[rev-vdW-DF2] HfTi₄C₂N₃ in R3m: electronic DOS in a window of about ±0.4 eV centered on the Fermi energy = 0.338 states/eV per atom